Calculated properties

Calculations on the F₄Sn(001) surface [I4/mmm, #139] (top layer half a layer of F, then SnF₂, from the bulk band edges) with r²SCAN+rVV10 yield a valence band maximum below the vacuum level of 11.35 eV.
With r²SCAN+rVV10, we obtain for the AgBiK₂(110) surface [Cmcm, #63] (top layer K, then Bi, from the bulk band edges) a valence band maximum below the vacuum level of 2.67 eV.
Calculations on the As₃SbSi₂Zn₂(11-1) surface [C2, #5] (top layer ZnAs, then SiAs, from the bulk band edges) with HSE06 yield a valence band maximum below the vacuum level of 5.21 eV.
Calculations on the Ba₄InNbO₈(100) surface [Cmmm, #65] (top layer 2 O, then Ba₄InNbO₄, from the bulk band edges) with HSE06 yield a valence band maximum below the vacuum level of 5.97 eV.
With r²SCAN, we obtain for the BaFGaO₄Sr₂(112) surface [I4/mcm, #140] (top layer half a layer of Ga₂F₂, then O, from the bulk band edges) a valence band maximum below the vacuum level of 5.20 eV.
With r²SCAN+U, we obtain for the CoO₆RuSr(10-11) surface [P312, #149] (top layer half a layer of O, then Co, from the bulk band edges) a valence band maximum below the vacuum level of 5.64 eV.
Calculations on the (10-10) surface plane of strontium chlorapatite (ClO₁₂P₃Sr₅) (top layer half a layer of Sr, then 2 O, from the bulk band edges) with HSE06 yield a valence band maximum below the vacuum level of 6.02 eV.
Calculations on the CsI₃Mn(11-20) surface [P6₃/mmc, #194] (top layer half a layer of CsMnI, then 2 I, from the bulk band edges) with r²SCAN+U+rVV10 yield a valence band maximum below the vacuum level of 5.56 eV.
Calculations on the (100) surface plane of valentinite (O₃Sb₂) (top layer Sb, then O, from the bulk band edges) with HSE06 yield a valence band maximum below the vacuum level of 5.61 eV.
With HSE06, we obtain for the B₃H₃O₇Zn(100) surface [P2₁/c, #14] (top layer O, then BH, from the bulk band edges) a valence band maximum below the vacuum level of 8.90 eV.
Calculations on the BeCu₂Se₄Sn(110) surface [I-4, #82] (top layer Se, then CuSn, from the bulk band edges) with HSE06 yield a valence band maximum below the vacuum level of 5.51 eV.
Calculations on the As₂Cd₂Sr(10-12) surface [P-3m1, #164] (top layer half a layer of Sr, then Cd, from the bulk band edges) with HSE06 yield a valence band maximum below the vacuum level of 3.55 eV.
With r²SCAN+rVV10, we obtain for the CuInSiTe₄(110) surface [I-4, #82] (top layer CuInTe₂, then Te, from the bulk band edges) a valence band maximum below the vacuum level of 5.51 eV.
With r²SCAN, we obtain for the AlO₃Rh(10-10) surface [P6₃/mmc, #194] (top layer AlO₂, then Rh₂O₂, from the bulk band edges) a valence band maximum below the vacuum level of 5.43 eV.
With HSE06, we obtain for the BiCuO₂(001) surface [P2₁/m, #11] (top layer O, then Bi, from the bulk band edges) a valence band maximum below the vacuum level of 5.03 eV.
Calculations on the inverse spinel Ga₂NiO₄(110) surface [Imma, #74] (top layer half a layer of Ga, then NiGaO₄, from the bulk band edges) with r²SCAN+U yield a valence band maximum below the vacuum level of 5.98 eV.